Simulation summary

Crystal  Space group  Case  Functional  Remark  Result
aqueous H3PO4 etch reaction that breaks the Ga-O bond of [Ga(OH)3-OSi(OH)3]⁻ (Ga-silicate model cluster)  -  3 added explicit waters, c(etchant) = 1 mol/L, via initial addition of the new group to the metal  ωB97M-V/SMD//B3LYP-D4  this method missed its lab check; the metal has fewer neighbors than in many solids, so may react far more easily than its film; the metal may hold too few waters; ωB97M-V's barriers on metals are below measured ones; forms with a further bridge, which can be much lower, were left out  effective activation Gibbs energy at 25 °C (maximum rise above the lowest preceding minimum, reactants included) 31.0 kJ/mol; log10 of the Eyring rate constant per bond (s⁻¹) at 25 °C and 1 M etchant 7.4
the reaction cyclo[CCH2CH2CHCCHCH2CH]* + O* → cyclo[CCCH2CH2CCHCH2CH]* + OH* on Ir(111)  -  -  r2SCAN+rVV10//rev-vdW-DF2  not checked against measurements  reaction energy for separately adsorbed reactants and products -0.13 eV
gas-phase reaction of Rh(CH2CHCH2)(CO)2 with H2 giving the oxidative-addition product RhH2(CH2CHCH2)(CO)2  -  -  r2SCAN-D4//ωB97X-D3(BJ)  the same calculation in ωB97M-V missed its lab check on transition metals' reaction enthalpies; a species has a lower, rearranged form  enthalpy of reaction at 298 K 24.0 kJ/mol
AlN(0001) covered by 3/4 ML OH + 1/4 ML H2O at Al atop sites  -  band of the O-H stretch of hydrogen-bonded OH2 bonded to Al (the 5th highest in wavenumber of 6 such; one mode per cell), computational cell 1.0 nm² in area  rev-vdW-DF2  not checked against measurements; the slab has an unscreened polarization field  IR intensity per cell from the dynamic dipole normal to the surface 2.3 km/mol
free pair of neutral sulfur and nickel atoms  -  lowest electronic state found, unrestricted calculation  scalar-relativistic r2SCAN  -  ⟨S²⟩ at 1.8 Å 2.01
amorphous InGaZnO4 quenched at 3 K/ps  -  O atom (of a hydroxyl; neighbours Zn at 2.13 Å (which has 4 O), In at 2.20 Å (6 O), In at 2.20 Å (5 O); H at 0.980 Å; 0.98 Å from the defect) at an O vacancy holding two H (charge +2; as one H on metal and a hydroxyl; the missing O was bonded to 2 In and 1 Ga; nearest metals Ga at 1.9 Å, In at 2.0 Å, In at 2.3 Å, Ga at 3.3 Å and Zn at 3.6 Å)  HSE06 ΔSCF on r2SCAN geometries  a learned potential made the glass; without the cell's charged background, about 0.2 eV higher per unit of positive charge  O 1s chemical shift in binding energy, referenced to the average of all O sites in the defect-free film 1.97 eV
bare amorphous Al2O3 substrate  -  surface Al atom (bonded to 4 O, and to F of the adsorbate; 2.4 Å below the adsorbate-free surface's top heavy atom) beside intact adsorbed HF, surface coverage 0.90 nm⁻²  r2SCAN on r2SCAN+rVV10 geometries  one small patch, and a learned potential made the glass; at best metastable, as a reacted form is lower  ground-state Bader charge of Al 2.51 e; q_Bader(Al) with the core hole (hole charge included) 2.96 e
heavily silicon-doped GaAs (F-43m, 1.4×10²¹ dopant atoms/cm³ on 6.25% of the gallium sites)  -  neutral dopants in a periodic supercell, undoped r2SCAN lattice parameters, without SOC  HSE06 on r2SCAN geometries  not checked against measurements  Ω_cell × rms electron–dopant matrix element M_kk′ for k and k′ 1.11 Å⁻¹ apart at 0.41 eV from the band edge 39 eV Å³
Si-N cleavage reaction in the SiN_x wet etch by aqueous HF (model cluster Si(NHSiH3)(NH2)2-NHSiH3)  -  extra explicit waters: 3, etchant: 1 M, mechanism: associative  B3LYP-D4/C-PCM  this method missed its lab check; probably overstates the barrier, as another protonated group would leave first; ωB97M-V's Si-N barriers are far below those from measured etch rates  Gibbs free energy increase at 25 °C between the two points that define the ωB97M-V barrier 58.5 kJ/mol
non-crystalline In–Ga–Zn oxide with [In]:[Ga]:[Zn] = 5:1:6  -  O atom (bonded to 1 Ga and 2 Zn at 1.85 to 1.99 Å), pristine, quenched model 2  r2SCAN  such values missed their lab check; a learned potential made the glass; the sign means little, as η is near 1  ¹⁷O QCC (C_Q) 2.29 MHz; quadrupolar asymmetry parameter η_Q 0.98
aqueous [YF(H2O)7]²⁺  -  dodecahedral, singlet  B3LYP-D4/C-PCM with no outer waters  -  O–H bond length for the most positively charged H 0.970 Å; zero-point vibrational energy (ZPVE) 443.3 kJ/mol; coordination number of the Y center 8
GaP  -  interstitial Ga (Ga(i)), charge 0, spin 1/2, about Cs symmetry, nucleus: P with 4 Ga at 2.35 to 2.36 Å, 5.31 Å from the atom with the most spin, mean of 2 alike  PBEsol on HSE06 geometries  this charge is never the stable one; the state is in doubt; the isotropic part lacks core polarization; in a test radical the isotropic part was over 25% off the all-electron value  isotropic hfcc a(³¹P) 52.2 MHz; anisotropic part of the ³¹P hyperfine tensor, (A∥ − a_iso)/2 3.47 MHz
gaseous IrMe(CO)2  -  name: dicarbonyl(methyl)iridium  CCSD(T)//ωB97X-D3(BJ)  not checked against measurements  first vertical ionization energy 8.84 eV; IP_ad 8.10 eV; vertical electron affinity 1.36 eV; adiabatic electron affinity 1.72 eV; negative-ion vertical detachment energy 2.04 eV
beta-brass (CuZn)  -  -  RPBE + Boltzmann transport  the same calculation in r2SCAN missed its lab check  ρ_ph(295 K) 4.97 μΩ·cm; ρ_ph(373 K) 6.34 μΩ·cm; ρ_ph(673 K) 11.5 μΩ·cm
K/Cu(100) (single adatom)  -  -  RPBE  the same calculation in r2SCAN+rVV10 missed its lab check on barriers; the saddle is unconfirmed  minimum activation energy for surface diffusion by hopping 0.032 eV
NiAl  Pm-3m, No. 221  free-standing (110) slab, 1.82 nm thick,, slab of 9 atomic layers, ordered O adlayer (8.6 atoms/nm²) on the top surface, 300 K, transport along [001]  PBEsol on rescaled r2SCAN geometries  not checked against measurements  ballistic electrical conductance per unit transverse length 20.0 G₀/nm; specific ballistic conductance G_b/A 0.849 ×10¹⁵ S/m²; per-area ballistic conductance ratio (G/A)/(G/A)_bulk 0.853; fraction of bulk conductivity at the same constant scattering time 0.634; ballistic conductance relative to the clean film along the same crystal direction 0.846
[MoO3Cl]⁻ anion in water  -  tetrahedral geometry, singlet state  B3LYP-D4/C-PCM with 12 explicit outer waters  -  mean bond length ⟨Mo–Cl⟩ 2.311 Å; mean Mo–O(oxido) bond length 1.730 Å; n_HB donated to outer-shell waters 0.00; no. of H-bonds accepted from outer H₂O 6
the reaction TaH3* → TaH2* + H* on Si-terminated TaSi2(10-12)  -  -  rev-vdW-DF2  this method puts whole depositions too far uphill; the surface itself rearranges  reaction energy for separately adsorbed reactants and products -0.09 eV
gas-phase reaction TaH4 → TaH3 + H  -  -  ωB97M(2)//PBE0-D3(BJ)  not checked against measurements; spin-orbit coupling is treated only roughly  bond strength as the dissociation enthalpy at T = 298 K 301.9 kJ/mol
gas-phase dissociative electron attachment e⁻ + AcOnBu → nBu⁻ + OAc  -  parent molecule: butyl acetate  r2SCAN-D4//ωB97X-D3(BJ)  not checked against measurements  thermochemical threshold E_th(0 K) 3.46 eV
SiHF on a C54 TiSi2(131) surface terminated by both Si and Ti atoms (indexed with a < b < c)  -  -  r2SCAN+rVV10//rev-vdW-DF2  the same calculation in rev-vdW-DF2 missed its lab check; some starts fell apart, so it may be short-lived  ΔE_f (vs. HF(g), SiH4(g), H2(g)) -2.53 eV
MgCl + F⁻ channel of DEA to gaseous MgFCl  -  -  r2SCAN-D4//ωB97X-D3(BJ)  not checked against measurements  thermochemical threshold E_th(0 K) 2.57 eV
polar Pca2₁ phase of ZrO2 with 12.5 cat.% Ce  -  (111) film, +2% epitaxial strain, one Zr28Ce4O64 SQS supercell  LDA  not checked against measurements  lattice parameter a 5.282 Å; b 5.111 Å; unit-cell dimension along the c axis 5.125 Å
dipolar dissociation (DD) channel e⁻ + IrF(NH2) → [NH2]⁻ + [IrF]⁺ + e⁻ (gas phase)  -  -  ωB97M-V//ωB97X-D3(BJ)  not checked against measurements; a ground state's spin is unsure  thermochemical threshold E_th(0 K) 12.29 eV
elementary step SiH3CH3* + * → CH3* + SiH3* on Si-terminated NbSi2(10-12)  -  -  optB88-vdW//rev-vdW-DF2  the same calculation in rev-vdW-DF2 missed its lab check  intrinsic activation energy of the surface step, from the adsorbed reactant 1.29 eV; apparent activation barrier, referenced to the gas-phase reactant 0.59 eV
free pair of neutral lithium and carbon atoms  -  pair energy minus the sum of the isolated-atom energies, lowest state found  scalar-relativistic Hartree-Fock  not checked against measurements  interaction energy at a separation of 0.05 Å 3909.8 eV; interaction energy at a separation of 0.07 Å 2531.1 eV; interaction energy at a separation of 0.1 Å 1553.5 eV; interaction energy at a separation of 0.125 Å 1125.0 eV; interaction energy at a separation of 0.15 Å 852.1 eV; interaction energy at a separation of 0.2 Å 527.5 eV
clean (-111)-oriented monoclinic HfO2 surface  -  C atom (bonded to 3 C and Ru; one of 2 alike) of intact adsorbed Ru(EtCp)2, surface coverage 0.76 nm⁻²  r2SCAN ΔSCF on r2SCAN+rVV10 geometries  its lab check passed, but had no case like this  BE(C 1s) relative to E_vac of the surface prior to adsorption (single-line experimental calibration) 290.15 eV
reaction 2 NiCp2(g) + SiCl4(g) + 4 H2(g) → Ni2Si(s) + 4 CpH(g) + 4 HCl(g)  -  -  RPBE//rev-vdW-DF2  this method missed its lab check, putting depositions too far uphill  ΔE_rxn (electronic) -0.71 eV; ΔG at 200 °C with each gas at 1 bar -1.48 eV; ΔG at 300 °C with each gas at 1 bar -1.70 eV; ΔG at 400 °C with each gas at 1 bar -1.90 eV
amorphous In-Ga oxide (In:Ga = 2:1)  -  In atom (bonded to 4 O and 1 H; to 6 O without the defect; 2.01 Å from the defect) at an O vacancy holding one H (charge +1; as H on metal; the missing O was bonded to 1 In and 2 Ga; nearest metals Ga at 2.1 Å, Ga at 2.5 Å, In at 3.1 Å, Ga at 3.2 Å and Ga at 3.6 Å)  r2SCAN  such values missed their lab check, which had only other elements; a learned potential made the glass; the sign means little, as η is near 1  ¹¹⁵In quadrupole coupling C_Q (eQV_zz/h) 268 MHz; quadrupolar asymmetry parameter η_Q 0.90
non-crystalline In–Ga–Zn oxide with [In]:[Ga]:[Zn] = 1:2:1  -  O atom (bonded to 1 In, 1 Ga and 1 Zn at 1.87 to 2.03 Å), pristine, quenched model 3  r2SCAN  such values missed their lab check; a learned potential made the glass  ¹⁷O QCC (C_Q) 4.64 MHz; quadrupolar asymmetry parameter η_Q 0.77
the reaction MoO(C2H5)F3* + H* → MoOF3* + C2H6* on Mo(110)  -  -  r2SCAN+rVV10//rev-vdW-DF2  this method puts whole depositions too far uphill  reaction energy for separately adsorbed reactants and products 0.29 eV
free pair of neutral yttrium and tellurium atoms  -  lowest electronic state found, unrestricted calculation  scalar-relativistic CCSD(T)  unlike r2SCAN's  difference between the numbers of majority- and minority-spin electrons at 1.6 Å 1